Task: estimate the rMS-RPBEl result for tetragonal CO2 (P4_2/mnm, #136).
Answer: calculated minimum direct band gap 7.969 eV

Q: What does optB88-vdW give for Bi2In2Te3S3 (Pm)?
A: The calculated minimum direct band gap is 0.618 eV.

Task: estimate the rVV10 result for orthorhombic Pb2Sn2Se3Te (Amm2, #38).
Answer: calculated minimum direct band gap 0.570 eV

Q: What does r²SCAN give for rhombohedral ZnSe (R3m, #160) (+1% equibiaxial strain in (0001))?
A: The calculated minimum direct band gap is 1.825 eV.
Experimentally, unstrained ZnSe (F-43m) has a band gap of 2.58 eV (298 K).

Task: estimate the GAM result for C3H3BrN2O3 (P21/m) (at 4 GPa).
Answer: calculated minimum direct band gap 2.814 eV

Task: estimate the rVV10 result for C2H6Zn (P21/c) (on the lattice of C2H6Hg).
Answer: calculated minimum direct band gap 4.041 eV

Q: What does HSE give for tetragonal Sn3Pb3Se5Te (P4mm, #99) (remark: doubtful: the cells may differ in a second way, such as a distortion that only some of them made, so their differences needn't come from the stated change)?
A: The calculated minimum direct band gap is 0.601 eV.

Task: estimate the AM05 result for In2Zn2O5 (P-3m1) (on the lattice of Sc2Zn2O5).
Answer: calculated minimum direct band gap 1.251 eV

Task: estimate the HSE result for Bi2TeO6 (Cmce) (-1% uniaxial strain along [010]).
Answer: calculated minimum direct band gap 2.788 eV

Task: estimate the HSE result for Zn5HgSe3Te3 (P3m1) (+2.25% shear strain between [11-20] and [1-100]).
Answer: calculated minimum direct band gap 1.113 eV, E(ε) − E(0) 0.977 meV per atom and stress in shear 0.505 GPa

Task: estimate the GLLB-SC result for trigonal AgAlS2 (P3m1, #156) (+1% strain along the [11-20] axis, no transverse cell relaxation).
Answer: calculated minimum direct band gap 3.208 eV
Experiment gives unstrained AgAlS2 (chalcopyrite, I-42d) a band gap of 3.13 eV.

Q: What does DD-r2SCANH give for cubic Cs6TeSO8F2 (F-43m, #216) (+3% equibiaxial strain in (111))?
A: The calculated minimum direct band gap is 6.747 eV.